First-principles data

formula  space group  theory  wavenumber of the lowest-lying optical phonon at the Brillouin zone centre (negative if imaginary) [cm-1]
Nb₃Mo₂Al  No. 123  HSE06 hybrid DFT  103.6